Calculated properties

Formula, Space group, System, Theory, Remark, Electron effective mass m* [m₀]
AlScN₂, R-3m, uniaxial strain ε = +1% along [11-20], rSCAN, doubtful, 0.39
SnLi₂F₆, P-31m, uniaxial strain ε = +1% along [11-20], DFT (PBE), -, 0.81
Zr₂SrPbO₆, Amm2, -, DFT (PBE), -, 0.93
chalcostibite-type CuSbSe₂, -, "biaxially strained by +3% in the (001) plane, cell otherwise fixed", DFT (PBE), -, 0.40
InGa2AlO6, Cm, -1% biaxial strain in the (010) plane, DFT (PBE), -, 0.25
WSnS4, I-4, -, DFT (PBEsol), -, 0.84
GaInN₂, Cm, -1.5% axial strain along [010] at fixed cross-section, GLLB-SC, -, 0.11
TiZrPb₂O₆, Pmm2, ε_biax = -1.5% in the (001) plane, SCAN, doubtful, 1.16
LiMnPO4, Pnma, -, DFT (PBEsol), not the ground state; doubtful, 5.07
ZrHfSrBaO₆, Pmmm, -, DFT (PBEsol), -, 0.47
HfGaN₂F, P-6m2, -, r2SCAN+rVV10, -, 0.24
NbTaSrLi₂O₇, P4/nmm, -, DFT (PBEsol), -, 0.42
Al₃La₃N₂O₆, Cm, uniaxial strain ε = +1.5% along [010], DFT (PBEsol), -, 0.46
ZrHfPb₂O₆, R3m, -, DFT (PBE), -, 0.35
Cu₂CsBr₃, Cmcm, -, r2SCAN meta-GGA, -, 0.35
Ge₃Si₁₃, Pm, "biaxially strained by +1.5% in the (001) plane, cell otherwise fixed", GFN1-xTB (tight binding), -, 0.34
TaPb₂ScO₆, Pmm2, uniaxial strain ε = -2% along [001], DFT (PBE), -, 0.33
InSc₂YN₄, I4/mmm, uniaxial strain ε = -2.4% along [110], DFT (PBE), -, 0.32
Zn₂MgO₃, Cmc2₁, "biaxially strained by +3% in the (001) plane, cell otherwise fixed", DFT (PBE), -, 0.22
Hf₂PbSnO₆, Amm2, -, DFT (PBE), -, 0.36
SnCdS₂, R3m, +1.5% axial strain along [1-100] at fixed cross-section, r2SCAN+rVV10, -, 0.44
InKSe₂, I-42d, ε_biax = -2% in the (001) plane, DFT (PBE), -, 0.29
Mg2HgSe2S, Cmc21, -, optB88-vdW, -, 0.18
PdP₂, C2/c, "biaxially strained by +1.5% in the (001) plane, cell otherwise fixed", DFT (PBE), -, 0.20
SnGeSi2O8, Cmm2, -, DFT (PBEsol), -, 0.31
Na4SSe, Amm2, on the lattice of Ag4SSe, PW91, -, 0.33
NaCl-type LiBr, -, under an applied pressure of 1 GPa, DFT (PBEsol), -, 0.34
HInO₂, Pmn2₁, -, DFT (PBEsol), -, 0.22
GeSi₄, R3m, "biaxially strained by +1.5% in the (0001) plane, cell otherwise fixed", DFT (PBEsol), -, 0.27
HfCdSi₂O₇, C2, ε_biax = -0.8% in the (100) plane, DFT (PBEsol), -, 0.47
GdScO3, P3m1, -, DFT (PBEsol), doubtful, 2.22
Mo₂W₂SSe₇, P3m1, ε_biax = -0.5% in the (0001) plane, GFN1-xTB (tight binding), doubtful, 1.02